Computed values

Zr3CuO (Cmcm) was studied in r2SCAN, where its phonon energy at which the cumulative resistivity at 77 K reaches 50% of its total equals 12 meV.